Within r2SCAN+U+rVV10, Ba$_{2}$Cl$_{6}$Cr [P2$_{1}$/c] is found to have a valence band edge splitting ΔE$_{v}$ between spin channels of 2.27 eV and a spin splitting between the conduction band edges of 1.63 eV.

Within r2SCAN+U, CaO$_{6}$PuY [P$\bar{3}$1c] is found to have a valence band edge splitting ΔE$_{v}$ between spin channels of 0.11 eV and a spin splitting between the conduction band edges of 0.20 eV.

AgCl$_{6}$W [P$\bar{1}$] was studied in r2SCAN+U+rVV10, where its valence band edge splitting ΔE$_{v}$ between spin channels equals 0.62 eV and its spin splitting between the conduction band edges equals 0.73 eV.

Within r2SCAN, FK$_{2}$S$_{2}$V [P$\bar{3}$m1] is found to have a valence band edge splitting ΔE$_{v}$ between spin channels of 0.67 eV and a spin splitting between the conduction band edges of 0.93 eV.

LiMnO$_{6}$Pu [P$\bar{3}$1c] was studied in r2SCAN+U, where its valence band edge splitting ΔE$_{v}$ between spin channels equals 0.17 eV and its spin splitting between the conduction band edges equals 0.38 eV.

Li3CeBi2Se6 [C2/m] was studied in r2SCAN, where its valence band edge splitting ΔE$_{v}$ between spin channels equals 0.96 eV and its spin splitting between the conduction band edges equals 0.23 eV.

Within r2SCAN, Eu3GaO6 [Cmc21] is found to have a valence band edge splitting ΔE$_{v}$ between spin channels of 1.01 eV and a spin splitting between the conduction band edges of 3.34 eV.

elpasolite Cs$_{2}$EuF$_{6}$Na was studied in r2SCAN, where its valence band edge splitting ΔE$_{v}$ between spin channels equals 1.89 eV and its spin splitting between the conduction band edges equals 3.74 eV.